ReSTe (F-43m) by MACE-MPA-0 (machine-learned potential) -> energy of formation -0.41 eV/atom
CrGe2 (P6222) by LDA (remark: doubtful: it includes the strain energy of another functional's geometry) -> energy of formation 0.05 eV/atom